Calculated properties

CoSi2 (Fm-3m) was studied in PBEsol + defect scattering theory (remark: not checked against measurements), where its specific residual resistivity of excess Co present as Co_i, per at.% at low concentration equals 7.95 μΩ-cm and its residual resistivity per at.% excess Si in the dilute limit, with Si_Co antisite defects equals 7.26 μΩ-cm.